| Crystal | Symmetry | Method | Computed smallest direct gap [eV] |
|---|---|---|---|
| Hf2LaKO6 | Amm2 | HSEsol | 5.286 |